DFT results

compound  system  method  remark  result
an O vacancy in amorphous InGaZnO4 of low density (5.53 g/cm³)  168-atom sample no. 5, Fermi level at the conduction band minimum, against ½O2  HSE06 (relaxed in HSE06)  a learned potential made the glass; not checked against measurements; corrected for the glass's own relaxation  lowest defect formation energy over all sites, charge state +2 2.66 eV
hydrogen interstitial (H_i) in amorphous Ga-Zn oxide with Ga:Zn = 1:1  162-atom sample no. 6, Fermi level at the conduction band minimum, against ½H2  DD-PBE0  a learned potential made the glass; not checked against measurements  lowest defect formation energy over all sites, charge state +1 0.07 eV; ΔEf(q = -1) at the lowest-energy site, with q = -1 limited to the hydride -0.09 eV
hydrogen interstitial (H_i) in amorphous In-Ga oxide with In:Ga = 1:2  180-atom sample no. 1, Fermi level at the conduction band minimum, against ½H2  HSE06 (relaxed in HSE06)  a learned potential made the glass; not checked against measurements  lowest defect formation energy over all sites, charge state +1 -0.82 eV; ΔEf(q = -1) at the lowest-energy site, with q = -1 limited to the hydride 0.44 eV
oxygen vacancy in amorphous mixed In–Ga oxide, metal ratio In:Ga = 1:1  180-atom sample no. 4, Fermi level at the conduction band minimum, against ½O2  r²SCAN  a learned potential made the glass; not checked against measurements  lowest defect formation energy over all sites, charge state 0 2.25 eV